Q: What does GGA-PBEsol give for Zn(Ga) in Sc₂ZrGa₂ (P4/mbm) (substituted fraction x = 1/12)?
A: The substitutional energy is 0.75 eV.

Task: estimate the r²SCAN result for SnPb2Ge2Si (Cm).
Answer: formation energy from the elements 0.21 eV/atom

Q: What does MGGAC give for the (0001) surface of YbAl2Ge2 (P-3m1) (13.5 Å film) (remark: 4f levels left out)?
A: The computed energy band gap is 0.46 eV.

Task: estimate the r²SCAN result for MnCo₄Pd (P2/m).
Answer: magnetization M 1.93 Bohr magnetons per atom

Q: What does r²SCAN give for Au₂Sn₂Sb (Cmc2₁)?
A: The lattice parameter a is 4.364 Å, the unit-cell parameter b is 13.00 Å, the c lattice constant is 9.472 Å, the density is 9.307 g/cm3, the mean nearest-neighbor separation is 2.756 Å and the minimum distance between any two atoms is 2.744 Å.

Task: estimate the PET-OMat-S (machine-learned potential) result for TiMo₂Ge₆ (C222).
Answer: V/N 15.6 Å^3/atom

Q: What does r²SCAN give for neutral Oᵢ in Ir₄Rh₅ (I4/mmm) (27 atoms/cell)?
A: The near-Fermi-level density of states (DOS, window half-width ≈ 0.4 eV) is 1.195 states/eV per atom.

Q: What does SOGGA give for Mo(Al) in B2 rhodium aluminide (Pm3̄m) (substituted fraction x = 1/16)?
A: The near-Fermi-level density of states (DOS, window half-width ≈ 0.4 eV) is 0.500 states/eV per atom, the DOS spin polarization near EF is 17.26 % and the largest single-site spin moment (m_max) is 1.153 μ_B.

Task: estimate the PET-OMAD-S (machine-learned potential) result for Ag₅Se₂S(100) (Imm2) (d_slab = 4.4 Å) (remark: doubtful: the cells may differ in a second way, such as a distortion that only some of them made, so their differences needn't come from the stated change).
Answer: E_surf 0.17 J/m2

Q: What does SG4 give for neutral Va(Pd) in BaMg₄Pd (Pmma) (24 atoms/cell)?
A: The near-Fermi-level density of states (DOS, window half-width ≈ 0.4 eV) is 0.626 states/eV per atom.

Q: What does HSE give for NaScGe₂O₆(001) (C2/c) (d_slab = 10.7 Å)?
A: The E_vac − E_CBM is 3.48 eV.

Q: What does HISS give for Rb₂PdH₄ (I4/mmm)?
A: The isotropic shear modulus μ (Hill approximation) is 6.80 GPa, the E_VRH is 17.58 GPa, the C11 is 22.44 GPa, the C12 is 9.15 GPa, the C13 is 9.14 GPa and the C33 is 28.96 GPa.

Q: What does PET-OMat-S+D3(BJ) (machine-learned potential) give for Ti₃Fe₅RuGe₃ (Imm2)?
A: The incompressibility is 223 GPa.

Q: What does r2SCAN+D3(BJ)-ATM give for neutral Fᵢ in Sn₄GeSi₃ (Amm2) (32-atom cell, chemical potentials of the pure elements)?
A: The formation enthalpy is -2.31 eV.

Task: estimate the r²SCAN result for Sc₄IrCu₂In(112̄0) (R3̄m) (d_slab = 4.6 Å).
Answer: E_surf 1.26 J/m2

Task: estimate the r2SCAN+SOC result for Nb₁₆CuPt (Cmmm) (remark: doubtful: it includes the strain energy of another functional's geometry).
Answer: formation energy referenced to the Fmmm phases of Nb₈Pt and Nb₈Cu 1.123 meV per atom